DFT results

compound  case  theory  remark  minimum H–host separation [Å]  H coordination number
added hydrogen atom in amorphous Ti42C17N41  lowest-energy site, averaged over cells  r2SCAN  a learned potential made the glass  1.07  1.3